Calculated properties

1. the reaction CH3CH2OH* → CH2CH2OH* + H* on Ru(0001) precovered with 9.8 O per nm², 1.02 nm² cell: rev-vdW-DF2 C-H distance in the transition state (breaking bond) 1.62 Å, magnitude of the transition state's imaginary frequency (rigid slab) 904 cm-1, net Bader charge on the adsorbate in the transition state 0.02 e, zero-point correction to the forward barrier -0.14 eV
2. amorphous multicomponent oxide with In, Ga and Zn cations in a mole ratio of 1:3:2, O atom (of those within 4 Å) whose 1s level changes most at an O vacancy (charge 0): HSE06 ΔSCF on r2SCAN geometries (remark: not checked against measurements; a learned potential made the glass; some sites include a lasting rearrangement of the glass) core-level O 1s binding-energy shift (relative to its element's mean in the defect-free film, mean over the 4 sites where it's bonded to 1 In, 2 Ga and 1 Zn) 0.46 eV, core-level O 1s binding-energy shift (relative to its element's mean in the defect-free film, mean over the 3 sites where it's bonded to 1 In, 1 Ga and 1 Zn) -0.26 eV
3. O vacancy with added H and F near the interface of monoclinic HfO2(001) on amorphous SiO2, defect depth 0.7 Å from interface 1, host m-HfO₂: HISS (remark: one site in one model; the same calculation in HSE06 missed its lab check) transition level above valence band of monoclinic HfO2 (+2/0) 4.32 eV
4. bare, unpassivated (101) surface of the anatase polymorph of TiO₂, surface Ti atom (bonded to 5 O, and to F of the adsorbate; 0.8 Å below the adsorbate-free surface's top heavy atom) beside intact adsorbed hexafluoroacetylacetone (enol), adsorbed at a surface density of 0.86 × 10¹⁴ per cm²: r2SCAN ΔSCF on r2SCAN+rVV10 geometries (remark: its lab check passed, but had no case like this; at best metastable, as a reacted form is lower; less sure, as electrons probably drifted into a level that the hole pulls down; less sure for a transition metal in a compound) core-level Ti 2p3/2 binding-energy shift (relative to the substrate's own line) -0.21 eV, final-state (screening) part of the Ti 2p3/2 shift (relative to the substrate's own line) 0.20 eV
5. α-cristobalite SiO2(101) with 4.9 single silanols per nm², etch step (*O)3SiF + H2O(g) → (*O)2SiF(OH) + *OH (H2O breaking the Si-O back bond; biaxially strained by -2%), 1.57 nm² cell: transition-state theory on HSE06-D3(BJ)//r2SCAN+rVV10 (remark: r2SCAN+rVV10 missed its lab check on barriers; a higher saddle may lie on the way) log10 of the rate of crossing the barrier in s⁻¹ (from the gas at 1 Torr, per free site, 25 °C) -18.1, log10 of the rate of crossing the barrier in s⁻¹ (from the gas at 1 Torr, per free site, 250 °C) -9.6, log10 of the rate of crossing the barrier in s⁻¹ (from the gas at 1 Torr, per free site, 600 °C) -4.9, log10 of the rate constant of crossing the barrier in s⁻¹ (from the adsorbed state, 25 °C) -18.1, log10 of the rate constant of crossing the barrier in s⁻¹ (from the adsorbed state, 250 °C) -5.3, log10 of the rate constant of crossing the barrier in s⁻¹ (from the adsorbed state, 600 °C) 1.5
6. zinc-blende GaAs (F-43m), N on As's site next to interstitial H, charge 0, C3v symmetry: HSE06 at r2SCAN's lattice bond length H-N (at the defect, 64-site cell, one k-point) 1.039 Å
7. nitrogen vacancy with an added hydrogen atom near the interface of SiO₂ deposited on the polar faces of GaN, 1.3 Å from the SiO₂/Ga-face GaN(0001) interface (interface 1), on the GaN side: HSE (remark: one site in one model; the defect moves or rebonds away from this site; includes a wider rearrangement of the stack; its depth differs with its charge; not checked against measurements) binding energy (positive if bound) relative to interstitial H 4.8 Å into the GaN (Fermi level at the CBM of GaN) 2.59 eV
8. clean TiN(100) slab, band of the symmetric Si-C stretch of CH3 bonded to Si (one mode per cell) at the reacting site after the step SiMe3Cl → SiMe3* + Cl*, cell area 1.2 nm²: r2SCAN+rVV10 (remark: not checked against measurements; the product may have lower forms) infrared intensity (per cell, field normal to the surface) 0.0 km/mol
9. cubic yttrium oxide (Ia-3), substitutional Al on the Y site, charge +2, spin 1, on the Y site with 6 O at a mean 2.28 Å, about C2 symmetry, nucleus: Al with 4 O at 1.82 to 1.86 Å, part of the defect, 2.89 Å from the atom with the most spin: DD-PBE0 on HSE06 geometries (remark: the isotropic part lacks core polarization) isotropic ²⁷Al hyperfine coupling a -4.63 MHz, axial ²⁷Al hyperfine coupling b (A∥ = a + 2b) 0.20 MHz
10. ZrSiO4 (I41/amd), F on O's site next to N on O's site, charge -1, spin 1/2, about Cs symmetry, nucleus: Zr with 7 O at 2.15 to 2.32 Å and 1 F at 2.26 Å, with the most spin: PBEsol on HSE06 geometries (remark: hardly checked against measurements for such a metal; this charge is never the stable one; the orbital term is left out, and may be large; the isotropic part lacks core polarization) axial ⁹¹Zr hyperfine coupling b (A∥ = a + 2b) 20.1 MHz
11. amorphous Ga-Zn oxide (Ga:Zn = 1:5), Zn atom (bonded to 4 O at 1.89 to 2.03 Å), defect-free, quenched sample 3: HSE06 on r2SCAN geometries (remark: such values missed their lab check; a learned potential made the glass; the sign means little, as η is near 1) quadrupole coupling C_Q of ⁶⁷Zn 15.7 MHz
12. MgO (magnesium oxide) (Fm-3m), Sc–vacancy complex (Sc_Mg–Va_Mg), charge +2, spin 3/2, about C2v symmetry, nucleus: Sc with 6 O at 2.05 to 2.17 Å, part of the defect, 3.57 Å from the atom with the most spin: PBEsol on HSE06 geometries (remark: transition-metal guests' couplings missed their lab check) isotropic ⁴⁵Sc hyperfine coupling a -0.40 MHz, axial ⁴⁵Sc hyperfine coupling b (A∥ = a + 2b) 0.14 MHz
13. alpha-alumina, substitutional Na on the Al site, net magnetization 1 μB (q = -1), 0 μB (q = -2): r²SCAN (remark: less sure for a partly filled level; such values missed their lab check) relaxation energy (charge -1, from the geometry of charge -2) 0.56 eV, Huang Rhys factor (charge -1, from the geometry of charge -2) 6.3, effective phonon energy (charge -1, along the -1/-2 configuration coordinate) 62 meV, relaxation energy (charge -2, from the geometry of charge -1) 0.64 eV, Huang Rhys factor (charge -2, from the geometry of charge -1) 6.9, effective phonon energy (charge -2, along the -1/-2 configuration coordinate) 74 meV
14. β-silicon nitride, substitutional Rh on the Si site, q = +1, defect density 1×10²⁰ cm⁻³, without phonon-carrier scattering, orientational average: r2SCAN + T-matrix and Boltzmann transport (remark: this method missed its lab check on dopants that give free carriers; the defect's scattering is probably a little low; may not be converged in the phonon mesh; this method makes the pure crystal's conductivity far too high; a defect's relative effect may be much too large) reduction of the lattice thermal conductivity at 300 K 69 %
15. amorphous Ga-Zn oxide (Ga:Zn = 5:1), O atom (bonded to 3 Ga; 3.02 Å from the defect) at an O vacancy holding two H (charge +2; as one H on metal and a hydroxyl; the missing O was bonded to 3 Ga; nearest metals Ga at 1.8 Å, Ga at 1.8 Å, Ga at 2.5 Å, Ga at 3.3 Å and Ga at 3.4 Å): r²SCAN (remark: such values missed their lab check; a learned potential made the glass) quadrupole coupling C_Q of ¹⁷O 2.95 MHz, field-gradient asymmetry η 0.59
16. hydroxylated hexagonal La₂O₃(0001) (10.0 OH/nm²), C atom (in CH4AlO; bonded to 3 H and Al) of the adsorbed product of the step O-AlMe2* + H2O → O-AlMe(OH)* + CH4 (earlier: AlMe3 monomer binds at O-H and loses Me as CH4), adsorbed at a surface density of 0.83 × 10¹⁴ per cm²: r2SCAN ΔSCF on r2SCAN+rVV10 geometries (remark: its lab check passed, but had no case like this; one of several forms of this termination; the surface is metastable, as it has a lower form; the product may have lower forms; a little less sure, as it converged slowly) core-level C 1s binding energy (from the vacuum level of the adsorbate-free surface, calibrated to one measured line) 287.78 eV
17. cubic BN (F-43m) with Ge at 6.25% of the N positions and a dopant density of 5.3 × 10²¹ /cm³, periodic dopant array, charge state q = 0, cell fixed to the undoped r2SCAN lattice, local symmetry -43m, no SOC: LAK on r2SCAN geometries (remark: not checked against measurements; another form is close in energy, and other methods may prefer it; its carriers are neither clearly free nor bound; the valence band edge is ill-defined) computed mean energy of the minority-spin impurity band in the gap (above the valence band edge) 1.98 eV, computed bottom of the minority-spin impurity band in the gap (above the valence band edge) 1.58 eV, computed top of the minority-spin impurity band in the gap (above the valence band edge) 2.53 eV, filling of the minority-spin impurity band in the gap 67 %, share on Ge of the minority-spin impurity band in the gap 35 %, share on Ge's neighbors of the minority-spin impurity band in the gap 30 %
18. a-GaZnO (Ga:Zn = 1:1), O atom (bonded to 2 Ga and 1 Zn at 1.84 to 2.01 Å) (the higher in coupling of 2 such), defect-free quenched configuration #8: r²SCAN (remark: such values missed their lab check; a learned potential made the glass) quadrupole coupling C_Q of ¹⁷O 4.76 MHz, field-gradient asymmetry η 0.51
19. CoSi₂ (cobalt disilicide) (Fm-3m), H at a vacancy trap on the Si sublattice, H coordinated by 1 Si and 2 Co: RPBE on rescaled r2SCAN geometries (remark: not checked against measurements) binding energy of interstitial H to the vacancy (positive if they attract, without zero-point energy) 0.77 eV, binding energy of interstitial H to the vacancy (positive if they attract, with zero-point energy from r2SCAN) 0.82 eV
20. bare (10-10) facet of hexagonal wurtzite ZnO, surface Zn atom (bonded to 3 O, and to O of the adsorbate; 0.1 Å above the adsorbate-free surface's top heavy atom) beside intact adsorbed HCOOH, adsorbed at a surface density of 0.75 × 10¹⁴ per cm²: HSE06 ΔSCF on r2SCAN+rVV10 geometries (remark: its calibration, in a metal, may not carry over; at best metastable, as a reacted form is lower) core-level Zn 2p3/2 binding energy (from the vacuum level of the adsorbate-free surface, calibrated to one measured line) 1026.24 eV
21. Mo₂C (dimolybdenum carbide) (Pbcn), substitutional Nb on the Mo site: optB86b-vdW on r2SCAN geometries (remark: not checked against measurements) solution energy (against bulk Nb and bulk Mo) -0.69 eV
22. the gas-phase dissociative electron attachment e⁻ + GeH3(NHtBu) → GeH3⁻ + NHtBu: CCSD(T)//ωB97X-D3(BJ) (remark: not checked against measurements) thermochemical threshold energy at 0 K 1.75 eV
23. Ga_Al centre near the interface of Al₂O₃-capped GaN(0001), Al₂O₃/GaN interface #1 (Ga-polar, (0001)), 4.8 Å on the amorphous Al₂O₃ side, bonded to 4 O: HSE (remark: one site in one model; this method missed its lab check) effective correlation energy U (charge -1) -0.94 eV
24. vitreous Na₂Si₂O₅, reaction Na-O + H2 → Na-H + H-O of one molecule with one Na-O bond, one typical bond of length 2.24 Å, attacked Na linked to 5 O, leaving O linked to 1 Si and 3 Na making 86°, 116° and 120° with the bond, molecule in place, unreacted: r2SCAN+rVV10 (remark: a learned potential made the glass; other bonds change too) distance from the attacked Na to the leaving O 2.18 Å, distance from the attacked Na to the molecule's attacking H 4.34 Å, distance from the molecule's attacking H to the transferred H 0.75 Å, distance from the leaving O to the transferred H 2.41 Å
25. AlN in the flat-layer P6_3/mmc-type hexagonal structure (planarity imposed), with Zn on 8.33% and Ti on 8.33% of cation sites, epitaxially strained to the (0001) plane of the wurtzite phase at +1% biaxial strain, single Al₄₀Zn₄Ti₄N₄₈ SQS: r2SCAN+rVV10 mean Bader charge of Al 2.52 e, mean Bader charge of Zn 1.13 e, mean Bader charge of Ti 2.05 e, mean Bader charge of N -2.37 e
26. 4H-SiC (space group P6₃mc) in which V replaces 6.25% of the Si atoms (3.0×10²¹ cm⁻³), periodic array of neutral dopants, site beside 4 C (quasi-cubic), at the undoped r2SCAN lattice, no spin-orbit coupling: HSE06 on r2SCAN geometries (remark: not checked against measurements) computed mean energy of the second-lowest majority-spin impurity band in the gap (above the valence band edge) 1.89 eV, computed bottom of the second-lowest majority-spin impurity band in the gap (above the valence band edge) 1.45 eV, computed top of the second-lowest majority-spin impurity band in the gap (above the valence band edge) 1.99 eV, filling of the second-lowest majority-spin impurity band in the gap 11 %, share on V of the second-lowest majority-spin impurity band in the gap 80 %, share on V's neighbors of the second-lowest majority-spin impurity band in the gap 7 %
27. monoclinic ZrO2 (P21/c), F on O's site next to Y on Zr's site, charge +1, spin 1/2, on the O site with 3 Zr at a mean 2.09 Å, about C1 symmetry, nucleus: O with 2 Zr at 2.16 to 2.18 Å and 1 Y at 2.40 Å, with the most spin: r2SCAN on HSE06 geometries quadrupole coupling eQVzz/h of ¹⁷O -12.1 MHz, net spin on the atom (in its Voronoi cell) 0.680 electrons
28. clean Ti(0001), surface Ti atom (bonded to 2 H and 9 Ti, and to C of the adsorbate; level with the adsorbate-free surface's top heavy atom) beside reacted SiMe2(NMe2)2 (split into C4H10NSi (on Ti), 2 × H (on Ti) and C2H6N (on Ti)), adsorbed at a surface density of 0.84 × 10¹⁴ per cm²: r2SCAN ΔSCF on r2SCAN+rVV10 geometries (remark: its lab check passed, but had no case like this; other products may be lower) core-level Ti 2p3/2 binding energy (from the Fermi level, calibrated to one measured line) 453.83 eV, core-level Ti 2p3/2 binding-energy shift (relative to the substrate's own line) 0.11 eV, initial-state part of the Ti 2p3/2 shift (relative to the substrate's own line) 0.21 eV, final-state (screening) part of the Ti 2p3/2 shift (relative to the substrate's own line) -0.10 eV
29. amorphous multicomponent oxide with In, Ga and Zn cations in a mole ratio of 10:1:1, O atom (bonded to 4 In; 3.95 Å from the defect) at interstitial H (charge -1; as H on metal; nearest metals In at 1.9 Å, In at 2.2 Å, Ga at 2.9 Å, Zn at 2.9 Å and In at 3.1 Å): r²SCAN (remark: not checked against measurements; a learned potential made the glass; usually not the lowest form at this charge; without the cell's charged background, about 0.2 eV higher per unit of positive charge; with the core hole its sign may differ) initial-state O 1s binding-energy shift (relative to its element's mean in the defect-free film) 0.20 eV, initial-state O 1s binding-energy shift (relative to the same atom without the defect) 0.15 eV
30. 5-layer MoSe₂ in the AbA CaC AbA BcB CaC stacking sequence, stacking listed bottom to top, anions in uppercase: rev-vdW-DF2 with spin-orbit coupling (remark: not checked against measurements) valence band maximum relative to the vacuum above (at Γ) -5.287 eV, share of the valence band maximum on layer 1 from the bottom 0.00 %, share of the valence band maximum on layer 2 from the bottom 5 %, share of the valence band maximum on layer 3 from the bottom 25 %, share of the valence band maximum on layer 4 from the bottom 49 %, share of the valence band maximum on layer 5 from the bottom 20 %
31. ordered In₀.₂₅Al₀.₇₅As (P-43m), substitutional Cu on the Al site, chemically ordered alloy: DD-RSH-CAM distance from the Cu atom to its nearest neighbour, As (charge 0) 2.43 Å, displacement of the Cu atom from the lattice site (charge 0) 0.09 Å, distance from the Cu atom to its nearest neighbour, As (charge -1) 2.48 Å, displacement of the Cu atom from the lattice site (charge -1) 0.01 Å, distance from the Cu atom to its nearest neighbour, As (charge -2) 2.42 Å, displacement of the Cu atom from the lattice site (charge -2) 0.01 Å
32. Co at the coincidence interface of Cu(111) with Al-terminated wurtzite AlN(0001), one solute atom per 0.72 nm², matched at 13:9 surface cells, rotated by 13.9°, AlN strained by -2.2% and -2.2%: RPBE (remark: not checked against measurements; an idealized interface, with no sites tried inside the AlN) segregation energy from a substitutional site in bulk Cu (negative if bound) (most stable site) -0.06 eV